DFT results

crystal	symmetry	system	method	remark	RPBE energy of NH₃ fragments coadsorbed on neighboring sites [eV]
LaZrGe	I4/mmm	(001) surface	RPBE	on (001), nearest to La	-1.05